DFT results

r2SCAN meta-GGA run on Cu substituting for Al at the (211) twin boundary in θ-CuAl2, substituting for Al 1.5 Å from the boundary plane, one antisite atom per 0.74 nm² (remark: not checked against measurements) finished: solute binding energy relative to a substitutional site in bulk CuAl2, negative if bound = -0.36 eV